Calculated properties

HSE run on N on O's site in amorphous In-Ga-Zn oxide (In:Ga:Zn = 2:1:1), at an O site originally bonded to In at 2.02 Å, In at 2.06 Å, In at 2.12 Å (remark: a learned potential made the glass; not checked against measurements, and a related check on crystals missed; a single hole may be bound too weakly; one site in one model) finished: effective Hubbard correlation energy U of the defect = -0.34 eV
r2SCAN+rVV10 run on (Zn, W)-codoped w-AlN with Zn on 12.5% and W on 4.17% of cation sites, stress-free, one quasi-random Al40Zn6W2N48 cell, single domain finished: frozen-ion piezoelectric constant e33 = -0.52 C m⁻², e33 − e33^(0), with e33^(0) the clamped-ion term = 2.09 C m⁻², frozen-ion elastic constant C33 = 452 GPa